Calculated properties

Q: What does DFT (r2SCAN) give for Sc$_{2}$InAl$_{3}$Mg$_{3}$O$_{12}$ in Cm?
A: The energy of mixing ΔE$_{mix}$ (reference states: InAlMgO$_{4}$ and ScAlMgO$_{4}$, both in space group R3m) is 10.04 meV per atom.